First-principles data

## B-substituted wurtzite Al0.67Sc0.33N (16.7% cation-site substitution), biaxially strained (-3%) (0001) film, single Al24Sc16B8N48 SQS, coherent polarization reversal through the layered hexagonal phase
r2SCAN+rVV10 results
volume per cation site (at the transition state): 20.95 Å³
c/a ratio (at the transition state): 1.590
calculated band gap (at the transition state): 2.57 eV

## polar orthorhombic (Pca21) ZrO2 with Mg on 3.12% of the cation sites and compensating vacancies on 1.56% of the O sites, film orientation (001), biaxial strain 0%, one Zr31MgO63 SQS, switching path: uniform, polar ↔ spacer layer swap
r2SCAN+rVV10 results
volume per cation site (at the transition state): 33.94 Å³
calculated band gap (at the transition state): 4.30 eV

## Mg+Hf co-substituted AlN in the zinc blende structure (cation site fractions: Mg 25%, Hf 25%), no applied stress, one SQS realization with cell contents Al24Mg12Hf12N48
r2SCAN+rVV10 results
volume per cation site: 24.14 Å³

## wurtzite AlN with Gd on 33.3% of the cation sites, (0001) film at +3% biaxial strain, one quasi-random Al32Gd16N48 cell, uniform polarization reversal through the layered hexagonal structure
r2SCAN+rVV10 results
remark: 4f levels left out
volume per cation site (at the transition state): 24.86 Å³
c/a ratio (at the transition state): 1.398
calculated band gap (at the transition state): 1.71 eV

## Pca2_1 Hf0.5Zr0.5O2:Si with 3.12% Si on the cation sublattice and 3.12% uncompensated O vacancies on the O sublattice, no applied stress, one SQS realization with cell contents Zr16Hf15SiO62
r2SCAN+rVV10 results
volume per cation site: 33.39 Å³
mean polar displacement of the anions from their fluorite sites: 0.260 Å

## polar orthorhombic (Pca21) Hf0.5Zr0.5O2, clamped to the polar phase's (111) plane at -1% biaxial strain, in its own lowest orientation, one quasi-random Hf16Zr16O64 cell
r2SCAN+rVV10 results
volume per cation site: 33.11 Å³
mean in-plane stress (positive if tensile): -4.1 GPa

## Hf0.5Zr0.5O2 (Pca2₁) doped with Te at 12.5% of the cation sublattice, zero stress, one Hf14Zr14Te4O64 SQS supercell, coherent switching, oxygen moving across the cation planes, Pbcm pathway
r2SCAN+rVV10 results
volume per cation site (at the transition state): 33.87 Å³
calculated band gap (at the transition state): 3.61 eV

## antipolar orthorhombic (Pbca) HfO2 doped with 3.12 cat.% Ba, charge-compensated by oxygen vacancies on 1.56% of the O sites, epitaxial constraint: polar phase (111), biaxial strain +3%, orientation of lowest energy for this phase, 1 SQS, Hf31BaO63
r2SCAN+rVV10 results
volume per cation site: 34.59 Å³
mean in-plane stress (positive if tensile): 10.4 GPa

## P21/c ZrO2 with 3.12% of the cations replaced by Ca, charge-balanced by O vacancies at 1.56% site concentration, epitaxial constraint: polar phase (001), biaxial strain +2%, orientation of lowest energy for this phase, 1 SQS, Zr31CaO63
r2SCAN+rVV10 results
volume per cation site: 35.38 Å³
mean in-plane stress (positive if tensile): -0.1 GPa

## cubic zinc-blende Ga0.75Sc0.25N with 16.7% of the cations substituted by Gd, no applied stress, one SQS realization with cell contents Ga28Sc12Gd8N48
r2SCAN+rVV10 results
volume per cation site: 26.23 Å³

## Pca2_1 HfO2:Si with 3.12% Si on the cation sublattice and 3.12% uncompensated O vacancies on the O sublattice, σ = 0, Hf31SiO62 SQS (one configuration), homogeneous P reversal through P4_2/nmc
r2SCAN+rVV10 results
remark: the tetragonal structure is distorted
volume per cation site (at the transition state): 33.08 Å³
calculated band gap (at the transition state): 1.65 eV

## rock salt Al0.75Sc0.25N with Y on 8.33% of the cation sites, stress-free, one quasi-random Al32Sc12Y4N48 cell
r2SCAN+rVV10 results
volume per cation site: 19.32 Å³

## polar orthorhombic (Pca21) ZrO2 with S on 6.25% of the anion sites, stress-free, Zr32O60S4 cell
r2SCAN+rVV10 results
volume per cation site: 34.93 Å³
mean polar displacement of the anions from their fluorite sites: 0.366 Å

## polar orthorhombic (Pca21) ZrO2 with Sr on 3.12% of the cation sites and compensating vacancies on 1.56% of the O sites, film orientation (111), biaxial strain -2%, one Zr31SrO63 SQS, switching path: uniform, polar ↔ spacer layer swap
r2SCAN+rVV10 results
volume per cation site (at the transition state): 33.82 Å³
calculated band gap (at the transition state): 4.06 eV

## hexagonal wurtzite GaN with a cation-site Mg fraction of 8.33% and an anion-site O fraction of 8.33%, no applied stress, one SQS realization with cell contents Ga44Mg4N44O4
r2SCAN+rVV10 results
volume per cation site: 22.79 Å³
c/a ratio: 1.624
mean internal parameter u: 0.3777

## polar orthorhombic (Pca21) Hf0.5Zr0.5O2 with Al on 3.12% of the cation sites and F on 1.56% of the anion sites, stress-free, one quasi-random Zr16Hf15AlO63F cell, uniform polarization reversal with the polar and spacer layers swapping roles
r2SCAN+rVV10 results
remark: another path to the same state is lower
volume per cation site (at the transition state): 35.51 Å³
calculated band gap (at the transition state): 5.08 eV